Calculated properties

gaseous Cr(C6H6)(CO)3, name: (benzene)tricarbonylchromium / PBE0-D3(BJ)//ωB97X-D3(BJ) (remark: not checked against measurements; the double hybrid and the other functionals disagree; the ion is at best metastable) / vertical detachment energy of the anion 1.07 eV
gaseous Mo(vtms)(CO)4, name: tetracarbonyl(vinyltrimethylsilane)molybdenum / ωB97M-V//ωB97X-D3(BJ) (remark: not checked against measurements) / vertical detachment energy of the anion 2.05 eV